{"compound": "IrGdSi", "space_group": "Pnma", "method": "DFT-r2SCAN", "density of states at the Fermi level with spin-orbit coupling [per eV per atom]": 0.34}